gaseous RhMe(CO)2 (name: dicarbonyl(methyl)rhodium) was studied in ωB97M-V//ωB97X-D3(BJ), where its ground-state spin multiplicity equals 1.
Within ωB97M-V//PBE0-D3(BJ), gaseous CoHBr is found to have a ground-state spin multiplicity of 4.
Within ωB97M-V//PBE0-D3(BJ), gaseous CrBr4 is found to have a ground-state spin multiplicity of 3.
Within ωB97M-V//PBE0-D3(BJ), gaseous MoCl3(NH2)2 is found to have a ground-state spin multiplicity of 2.
gaseous Si(NMe2)2 was studied in ωB97M-V//PBE0-D3(BJ), where its ground-state spin multiplicity equals 1.
Within ωB97M-V//PBE0-D3(BJ), gaseous WCl5(NCMe) (NCMe: acetonitrile) is found to have a ground-state spin multiplicity of 2.
gaseous ReO2Br (name: bromodioxorhenium) was studied in ωB97M-V//ωB97X-D3(BJ), where its ground-state spin multiplicity equals 1.
gaseous Co(acnac)3 (acnac: 4-methylamino-3-penten-2-onato) was studied in ωB97M-V//PBE0-D3(BJ), where its ground-state spin multiplicity equals 1.
Within ωB97M-V//PBE0-D3(BJ), gaseous Mo(OH)4 is found to have a ground-state spin multiplicity of 3.
Within ωB97M-V//ωB97X-D3(BJ), gaseous Ru(allyl)Cl(CO)2⁺ (cation of: (allyl)dicarbonylchlororuthenium) is found to have a ground-state spin multiplicity of 2.
gaseous MoOF2⁺ (cation of: difluorooxomolybdenum) was studied in ωB97M-V//ωB97X-D3(BJ), where its ground-state spin multiplicity equals 2.
gaseous Mo(thd)3 (thd: 2,2,6,6-tetramethyl-3,5-heptanedionato) was studied in ωB97M-V//PBE0-D3(BJ), where its ground-state spin multiplicity equals 4.
Within ωB97M-V//ωB97X-D3(BJ), gaseous WF4Cl⁺ (cation of: chlorotetrafluorotungsten) is found to have a ground-state spin multiplicity of 1.
gaseous MnH2 (name: manganese dihydride) was studied in ωB97M-V//ωB97X-D3(BJ), where its ground-state spin multiplicity equals 6.
gaseous SiCpF2⁺ (rearranged, cation of: (cyclopentadienyl)difluorosilicon) was studied in ωB97M-V//ωB97X-D3(BJ), where its ground-state spin multiplicity equals 1.
gaseous FeF3⁻ (anion of: iron trifluoride) was studied in ωB97M-V//ωB97X-D3(BJ), where its ground-state spin multiplicity equals 5.